Within r2SCAN on HSE06 geometries, a N interstitial defect next to a Si dopant on a Hf site in monoclinic HfO2 (charge +2, spin 1/2, about C1 symmetry, nucleus: Hf with 7 O at 2.01 to 2.31 Å, 3.18 Å from the atom with the most spin) (remark: the isotropic part lacks core polarization) is found to have a ¹⁷⁷Hf isotropic hyperfine parameter a_iso of 22.8 MHz and a ¹⁷⁷Hf anisotropic hyperfine parameter b (A∥ = a + 2b) of 2.84 MHz.